First-principles data

NiF2(110) facet, reaction Ni* + 2 F* + 2 Ga(NMe2)3(g) → Ni vacancy + Ni(NMe2)2(g) + 2 GaF(NMe2)2(g) at a top Ni atom (originally bonded to 5 F), 1.20 nm² supercell by RPBE//r²SCAN+rVV10 (remark: r2SCAN+rVV10 missed its lab check on which materials etch; its electronic state is in doubt) → overall reaction energy, normalised to the number of atoms removed 1.16 eV
sixfold-coordinated site on the α-AlF3 (01-12) surface, reaction Al* + 3 F* + SiCl4(g) → Al vacancy + AlF2Cl(g) + SiFCl3(g) at a top Al atom (originally bonded to 6 F), 1.92 nm² supercell by rev-vdW-DF2//r²SCAN+rVV10 (remark: r2SCAN+rVV10 missed its lab check on which materials etch) → overall reaction energy, normalised to the number of atoms removed 4.57 eV
SnF4 (bulk) (I4/mmm), etch reaction SnF4(s) + 2 CO(g) → SnF4(CO)2(g) by rev-vdW-DF2//r²SCAN+rVV10 (remark: only r2SCAN+rVV10 has a lab check's verdict) → overall reaction energy, normalised to the number of atoms removed 1.03 eV
bare CuO(111), reaction Cu* + 2 HCl(g) + TMEDA(g) → Cu vacancy holding 2 H + CuCl2(TMEDA)(g) (TMEDA = tetramethylethylenediamine) at a top Cu atom (originally bonded to 3 O), 1.39 nm² cell by RPBE//r²SCAN+rVV10 (remark: not checked against measurements; another spin state is close in energy; its electronic state is in doubt; r2SCAN+rVV10 distorts this crystal's cell) → overall reaction energy, normalised to the number of atoms removed -1.63 eV